Task: estimate the DFT-r2SCAN result for a (10-10)-oriented surface of hexagonal PdBaNaH3 (P63/mmc) (top layer half a plane of Na, then 2 H).
Answer: shift of the outer Na atoms toward the vacuum, relative to the slab midplane -0.24 Å